| Formula | System | Theory | Remark | Distance from the attacked Ge to the leaving Se [Å] | Distance from the attacked Ge to the molecule's attacking H [Å] | Distance from the molecule's attacking H to the transferred H [Å] | Distance from the leaving Se to the transferred H [Å] |
|---|---|---|---|---|---|---|---|
| amorphous GeSe | reaction Ge-Se + H2 → Ge-H + H-Se of one molecule with one Ge-Se bond, at one 2.4 Å bond picked as typical, with the attacked Ge bonded to 2 Se and 2 Ge, and the leaving Se to 2 Ge at an angle of 96° to the bond, in the product | r2SCAN+rVV10 | a learned potential made the glass | 3.83 | 1.54 | 3.86 | 1.52 |